With DFT (r2SCAN), we obtain for a substitutional silver impurity at the lead site (Ag_Pb) (site 4 of 4) in Pb4SnS3Se2 in No. 44 (1/12 substitution) a calculated width of the largest electronic gap close to EF of 0.461 eV and a calculated occupied-unoccupied gap of 0.000 eV. Calculations on the (001) facet of Mg4PdBi in No. 15 (10.5 Å thick film) with DFT (PBEsol) yield a density of states within about 0.2 eV of the Fermi energy of 0.340 states/eV per atom. Calculations on Ba3As2Sb in No. 189 with DFT (PBEsol) yield a C44 of 19.14 GPa, a Poisson's ratio (Voigt–Reuss–Hill average) of 0.307, a longitudinal sound velocity vl (polycrystalline) of 3.303 km s⁻¹, a transverse elastic wave velocity in the polycrystal of 1.744 km s⁻¹ and a Debye characteristic temperature from elastic data of 173.6 K. Calculations on the (10-11) surface of Fe3AlGe in R-3m (16.8 Å film) with DFT (PBEsol) yield a surface energy per unit area of 2.1 J/m². Calculations on a sheet of HfZrTa2Se8 in C2/m (2 layers) with BEEF-vdW yield a density of states within about 0.2 eV of the Fermi energy of 0.389 states/eV per atom. Calculations on the neutral molybdenum vacancy (V_Mo) in Nb2W2MoC5 in No. 156 (40-atom cell, chemical potentials of the pure elements) with DFT (PBEsol) yield a defect formation enthalpy ΔHf of 6.1 eV. With DFT (r2SCAN), we obtain for the (001) facet of In2Al in No. 15 (11.1 Å thick film) a surface energy per unit area of 0.5 J/m². With DFT (PBEsol), we obtain for the neutral platinum vacancy (V_Pt) (site 1 of 5) in Pt5Cu3 in No. 1 (Cu-rich environment, 24 atoms per supercell) a defect formation enthalpy ΔHf of 1.5 eV. With DFT (PBEsol), we obtain for the (110) surface of Cs2ThH2S4 in P-1 (13.1 Å film) an ionization energy of 4.8 eV. Calculations on a neutral Sr vacancy in SrMnP in P4/nmm (24-atom cell) with DFT (PBEsol) yield an avg. 1NN radial relaxation around the defect (+ outward, − inward) of -0.004 angstrom and a max. displacement of host atoms of 0.038 angstrom. With rVV10, we obtain for MoOCl3 in No. 14 (remark: doubtful) a calculated width of the largest electronic gap close to EF of 1.143 eV. Calculations on AlIrCo4 in No. 216 with DFT (PBEsol) yield a V/N of 12 Å3/atom.